Computed values

## HfN5Y4 (C2/m, no. 12)
r²SCAN results
magnetization M: 0.00 μB/atom

## In7Pt3 (Im-3m, no. 229)
r²SCAN results
magnetization M: 0.00 μB/atom

## As2O6Sr (P-31m, no. 162)
r2SCAN+rVV10 results
magnetization M: 0.00 μB/atom

## CoZn3 (I4/mmm, no. 139)
r²SCAN results
magnetization M: 0.26 μB/atom

## Sc2FeC2 (C2/m)
r²SCAN results
magnetization M: 0.00 μB/atom

## GaNSc3 (Pm-3m, no. 221)
r²SCAN results
magnetization M: 0.00 μB/atom

## TaV2C (C2221)
r²SCAN results
magnetization M: 0.00 μB/atom

## hexagonal close-packed Tl
r²SCAN results
magnetization M: 0.00 μB/atom

## L12 ZrAl3 (Pm-3m)
r²SCAN results
magnetization M: 0.00 μB/atom

## Ga2MgN4Sn (Pmn21, no. 31)
r2SCAN+rVV10 results
magnetization M: 0.00 μB/atom

## Ta8Sn (R-3)
r²SCAN results
magnetization M: 0.00 μB/atom

## AgAlTe2 (I-42d, no. 122)
r²SCAN results
magnetization M: 0.00 μB/atom

## calcite-type BCrO3
r²SCAN results
magnetization M: 0.00 μB/atom

## cubic SiV3
r²SCAN results
remark: the magnetic order is undecided
magnetization M: 0.19 μB/atom

## AlAsSZn (R3m, no. 160)
r²SCAN results
magnetization M: 0.00 μB/atom

## CPbZr2 MAX phase
r²SCAN results
magnetization M: 0.00 μB/atom

## ZnAlAsSe (R3m)
r²SCAN results
magnetization M: 0.00 μB/atom

## CaHI (P4/nmm, no. 129)
r2SCAN+rVV10 results
magnetization M: 0.00 μB/atom

## AuGe2La2Zn (Pmm2, no. 25)
r²SCAN results
remark: the magnetic order is undecided
magnetization M: 0.05 μB/atom

## OSc4Zr (C2/m, no. 12)
r²SCAN results
magnetization M: 0.00 μB/atom

## AlCV2 MAX phase (P63/mmc, no. 194)
r²SCAN results
magnetization M: 0.00 μB/atom

## Ca6Sn2O (Fm-3m)
r²SCAN results
magnetization M: 0.00 μB/atom

## Hf5O2 (C2/c, no. 15)
r²SCAN results
magnetization M: 0.00 μB/atom

## AlIn2N3 (Cmc21, no. 36)
r2SCAN+rVV10 results
magnetization M: 0.00 μB/atom